{"compound": "Ba4BiAsO", "space_group": "I4mm", "system": "(001) surface", "method": "r2SCAN+rVV10", "E_surf [J/m²]": 0.50}
{"compound": "monoclinic Tl3ScSe3", "space_group": "P21/m, No. 11", "system": "(100) surface plane", "method": "r2SCAN+rVV10", "E_surf [J/m²]": 0.24}
{"compound": "triclinic Er2CuGe4O12", "space_group": "P-1, No. 2", "system": "(111) surface plane", "method": "r2SCAN meta-GGA", "E_surf [J/m²]": 0.87}
{"compound": "Mn12Ge5", "space_group": "I4/m", "system": "(121) surface", "method": "r2SCAN meta-GGA", "E_surf [J/m²]": 1.19}
{"compound": "Cu3Au-type ScIr3", "system": "(211) surface plane", "method": "r2SCAN meta-GGA", "E_surf [J/m²]": 2.48}
{"compound": "HoRh3Si7", "space_group": "R-3c", "system": "(0001) surface", "method": "r2SCAN+rVV10", "E_surf [J/m²]": 1.93}
{"compound": "monoclinic Cu2ZnIn2S5", "space_group": "Cm, No. 8", "system": "(312) surface plane", "method": "r2SCAN meta-GGA", "E_surf [J/m²]": 0.53}
{"compound": "tetragonal Al2GeTe", "space_group": "I-42d, No. 122", "system": "(101) surface plane", "method": "r2SCAN+rVV10", "remark": "may be polar", "E_surf [J/m²]": 0.90}
{"compound": "orthorhombic Ca2LaRh", "space_group": "Cmcm, No. 63", "system": "(021) surface plane", "method": "r2SCAN meta-GGA", "E_surf [J/m²]": 0.59}
{"compound": "hexagonal Sc4SbTe3", "space_group": "P63/mmc, No. 194", "system": "(10-10) surface plane", "method": "r2SCAN+rVV10", "E_surf [J/m²]": 0.85}
{"compound": "tetragonal Li4BaPd2", "space_group": "P42/mnm, No. 136", "system": "(201) surface plane", "method": "r2SCAN meta-GGA", "E_surf [J/m²]": 0.64}
{"compound": "tetragonal ScInS3", "space_group": "I41/amd, No. 141", "system": "(001) surface plane", "method": "r2SCAN meta-GGA", "E_surf [J/m²]": 0.41}
{"compound": "Cu4Te5S", "space_group": "Pmmn", "system": "(021) surface", "method": "r2SCAN meta-GGA", "E_surf [J/m²]": 0.25}
{"compound": "monoclinic Cu2ZnSnSeS3", "space_group": "Cm, No. 8", "system": "(100) surface plane", "method": "r2SCAN meta-GGA", "remark": "may be polar", "E_surf [J/m²]": 0.49}
{"compound": "monoclinic BiTeS3", "space_group": "P21/m, No. 11", "system": "(111) surface plane", "method": "r2SCAN+rVV10", "remark": "perhaps lowered by a distortion", "E_surf [J/m²]": 0.12}
{"compound": "Cs3BAs2", "space_group": "C2/c", "system": "(010) surface", "method": "r2SCAN meta-GGA", "E_surf [J/m²]": 0.19}
{"compound": "trigonal BaZrTeO6", "space_group": "P-31c, No. 163", "system": "(11-24) surface plane", "method": "r2SCAN meta-GGA", "E_surf [J/m²]": 0.84}
{"compound": "cubic Cu4TiTe4", "space_group": "P-43m, No. 215", "system": "(110) surface plane", "method": "r2SCAN meta-GGA", "E_surf [J/m²]": 0.47}
{"compound": "Ca2In2O5", "space_group": "Pnma", "system": "(001) surface", "method": "r2SCAN meta-GGA", "E_surf [J/m²]": 1.13}
{"compound": "gadolinium zirconate pyrochlore", "system": "(331) surface plane", "method": "r2SCAN meta-GGA", "E_surf [J/m²]": 1.23}
{"compound": "chalcopyrite ZnGeSb2", "space_group": "I-42d, No. 122", "system": "(103) surface plane", "method": "r2SCAN+rVV10", "remark": "may be polar", "E_surf [J/m²]": 0.78}
{"compound": "cubic Au4(SO4)Te", "space_group": "P213, No. 198", "system": "(201) surface plane", "method": "r2SCAN meta-GGA", "remark": "perhaps lowered by a distortion", "E_surf [J/m²]": 0.21}
{"compound": "EuGe2-type strontium digermanide", "system": "(11-22) surface plane", "method": "r2SCAN+rVV10", "E_surf [J/m²]": 0.76}
{"compound": "hexagonal YRu3B2", "space_group": "P6/mmm, No. 191", "system": "(10-10) surface plane", "method": "r2SCAN meta-GGA", "E_surf [J/m²]": 2.35}
{"compound": "hexagonal HfRuGa", "space_group": "P-62m, No. 189", "system": "(11-20) surface plane", "method": "r2SCAN meta-GGA", "E_surf [J/m²]": 2.38}
{"compound": "monoclinic FeCo4Al", "space_group": "C2/m, No. 12", "system": "(20-1) surface plane", "method": "r2SCAN meta-GGA", "E_surf [J/m²]": 2.38}
{"compound": "BaSn3S4", "space_group": "P21/c", "system": "(210) surface", "method": "r2SCAN+rVV10", "E_surf [J/m²]": 0.36}
{"compound": "monoclinic indium tantalate", "system": "(010) surface plane", "method": "r2SCAN meta-GGA", "E_surf [J/m²]": 0.97}
{"compound": "trigonal Ti6N", "space_group": "P-31m, No. 162", "system": "(10-10) surface plane", "method": "r2SCAN meta-GGA", "E_surf [J/m²]": 1.98}
{"compound": "orthorhombic BaSr2Zn4", "space_group": "Immm, No. 71", "system": "(107) surface plane", "method": "r2SCAN meta-GGA", "E_surf [J/m²]": 0.50}
{"compound": "Ca5Al2As6", "space_group": "Pbam", "system": "(010) surface", "method": "r2SCAN+rVV10", "E_surf [J/m²]": 1.00}
{"compound": "orthorhombic ScAsS", "space_group": "Pnma, No. 62", "system": "(100) surface plane", "method": "r2SCAN+rVV10", "E_surf [J/m²]": 0.77}